wurtzite GaN [P63mc], As on N's site next to P on N's site, charge +1, spin 1/2, about C1 symmetry, nucleus: Ga with 3 N at 1.92 to 1.93 Å and 1 P at 2.28 Å, 5.04 Å from the atom with the most spin
functional: r2SCAN on HSE06 geometries
quadrupole coupling eQVzz/h of ⁶⁹Ga: 21.3 MHz
net spin on the atom (in its Voronoi cell): 0.051 electrons